Simulation summary

La2Rh3AgSb4 (P-4m2); DFT (r2SCAN); unscreened Drude plasma energy: 3.79 eV; lowest unscreened intraband plasma energy over electric-field directions: 2.39 eV; energy of the lowest-lying plasmon: 14.68 eV; absorptance averaged over the solar spectrum in the opaque limit: 49 %; visible transmittance T_vis at a film thickness of 10 nm: 33 %; width of the hyperbolic region: 0.00 eV